DFT results

At the transition-state theory on ωB97M-V//r²SCAN+rVV10 level, the reaction O-H* + Ru(tmm)(CO)3 → O-Ru(CO)3(tmm·H)* (Ru(tmm)(CO)3 = tricarbonyl(trimethylenemethane)ruthenium) at a full inhibitor layer of butanoic acid (bound by nPrCOOH + OH* → C4H7O2* + H2O; 3.4 per nm²), less one molecule per cell, on amorphous SiO2 with 4.1 OH per nm² (1.45 nm² cell, gas at 10 Pa) (remark: not checked against measurements; an unconfirmed saddle; one patch of a glass that a learned potential made; the slab has a lower form; with estimated vibrations) shows an activation energy for reaction out of the adsorbed state from the Arrhenius equation at 250 °C of 0.95 eV, a log10 of the rate constant from the adsorbed state in s⁻¹ at 250 °C of 3.0, a log10 of the back-reaction rate constant in s⁻¹ at 250 °C of 1.4 and a log10 of forward reaction events per site per second at 250 °C, disregarding the reverse reaction of -5.2.
At the transition-state theory on r²SCAN+rVV10 level, the reaction N-H* + HfCp(OMe)3 → N-Hf(C5H5)(OMe)2* + MeOH (HfCp(OMe)3 = (cyclopentadienyl)trimethoxohafnium) at a full inhibitor layer of acetic acid (bound by AcOH + NH2* → C2H3O2* + NH3; 4.3 per nm²) on amorphous Si3N4 with 4.3 NH2 and 4.3 NH per nm² (1.16 nm² cell, gas at 10 Pa) (remark: not checked against measurements; its edge-sharing tetrahedra may be unusually reactive; one patch of a glass that a learned potential made; the slab has a lower form; with estimated vibrations) shows an activation energy for reaction out of the adsorbed state from the Arrhenius equation at 250 °C of 1.39 eV, a log10 of the prefactor of the reaction from the adsorbed state in s⁻¹ at 250 °C of 13.1, a log10 of the rate constant from the adsorbed state in s⁻¹ at 250 °C of -0.3, a log10 of the back-reaction rate constant in s⁻¹ at 250 °C of 9.9 and a log10 of the reaction probability at 250 °C of -16.8.